Computed values

cubic InNi2O4 in Fd-3m, #227 | DFT-r2SCAN | formation energy -1.33 eV/atom
orthorhombic C2N2Se in Cmce, #64 | DFT-HSE06 | calculated least direct gap 4.84 eV
TlI-type SSn, chlorine at an interstitial site (Cl_{i}) | r2SCAN+rVV10, against HSE06's band edges | defect's donor level, below the conduction-band bottom 0.02 eV | defect's acceptor level, above the valence-band top 0.55 eV | defect's deepest level, from the nearer band edge 0.02 eV
monoclinic Al3FeRh6 in P21/m, #11 | DFT-r2SCAN | volume 13.5 Å³/atom
rhombohedral As2Cu4K in R-3m, #166 | DFT-r2SCAN | calculated band gap 0.00 eV
triclinic Ni16O48Sr15Ta in P1, #1 | r2SCAN+U | density 5.46 g/cm³ | energy above competing phases 68 meV/atom
orthorhombic BaN2Si in Cmce, #64 | r2SCAN, of the electrons alone, at long wavelengths | refractive index 2.213 | birefringence 0.066
Ni7Zn in Fm-3m | DFT-r2SCAN | magnetic moment 0.54 μB/atom